Experimentally, InAs (F-43m) has an ionisation energy of 5.42 eV. The (001) surface of InAs [Pa-3] (11.3 Å film) was studied in GGA-PBE, where its ionization energy equals 4.8 eV.
Within HSE03, a (11-20) slab of Al2 As1 P1 [No. 160] (6.0 Å thick film) is found to have an ionization energy of 5.8 eV.
Within optB88-vdW, a (010) slab of Hf1 O4 Ti1 [No. 7] (10.5 Å thick film) is found to have an ionization energy of 8.2 eV.
A sheet of SnHf2Se6 was studied in GGA-PBEsol, where its ionization energy equals 5.7 eV.
A neutral W-on-S antisite defect (W_S) (next to 3 W) in a sheet of Mo1 S6 W2 (27 atoms per supercell) was studied in DFT-LDA (remark: doubtful), where its ionization energy equals 4.8 eV.
The (11-20) surface of InGaSb2 [P3m1] (8.9 Å film) was studied in GGA-PBE, where its ionization energy equals 4.6 eV.
A (11-20) slab of Al1 B1 N2 [No. 156] (8.6 Å thick film) was studied in vdW-DF, where its ionization energy equals 5.2 eV.
A free-standing 2D crystal of Mo1 S2 was studied in revPBE, where its ionization energy equals 5.7 eV.
A (100) slab of α-cristobalite-like CO2 [No. 92] (6.0 Å thick film) was studied in HSE06@PBE, where its ionization energy equals 9.6 eV.
A (11-20) slab of As3 Ga2 In1 [No. 156] (6.3 Å thick film) was studied in GGA-PBE, where its ionization energy equals 5.0 eV.
Within GGA-PBE, a free-standing 2D crystal of Pt3 S1 Se5 (remark: doubtful) is found to have an ionization energy of 5.6 eV.
Within GGA-PBE, a (010) slab of In1 N3 Sc1 Y1 (about 7 Å thick, orientation given in the ordered crystal's axes, with gallium in place of the outermost yttrium) is found to have an ionization energy of 4.6 eV.
Within WC, a (11-20) slab of Al1 Ga1 P2 [No. 160] (9.7 Å thick film) is found to have an ionization energy of 5.4 eV.
Within DFT-LDA, a (001) slab of Ca1 Si1 Sr1 [No. 62] (9.1 Å thick film) is found to have an ionization energy of 2.7 eV.
Within GGA-PBE, a (100) slab of Al1 Ga1 N2 [No. 31] (4.8 Å thick film) is found to have an ionization energy of 5.4 eV.
A free-standing 2D crystal of Bi2 Ge1 Te4 was studied in DFT-LDA (remark: doubtful), where its ionization energy equals 5.5 eV.
A (010) slab of Al2 As3 Ga1 [No. 44] (12.1 Å thick film) was studied in PBE+D4, where its ionization energy equals 5.0 eV.
Within HSE06 hybrid DFT, a (11-20) slab of Al1 N2 Sc1 [No. 156] (5.0 Å thick film) is found to have an ionization energy of 5.0 eV.
Within rev-vdW-DF2, a free-standing 2D crystal of rhombohedral BN (2-layer slab) (remark: doubtful) is found to have an ionization energy of 6.0 eV.
A (11-20) slab of Al3 As4 Ga2 Sb1 [No. 160] (6.2 Å thick film) was studied in GGA-PBE, where its ionization energy equals 5.1 eV.
A free-standing 2D crystal of Bi5 Sb1 Se1 Te8 was studied in HSEsol, where its ionization energy equals 5.7 eV.
A (11-20) slab of Al1 B1 N1 P1 [No. 156] (7.9 Å thick film) was studied in HSE06@PBE, where its ionization energy equals 5.7 eV.
A (11-20) slab of Cd1 P2 Sn1 [No. 160] (4.2 Å thick film) was studied in PBEsol+D3(BJ), where its ionization energy equals 5.6 eV.
Within HSE06@PBE, a sheet of WMoSe4 [Pmma] (1 layer) is found to have an ionization energy of 5.3 eV.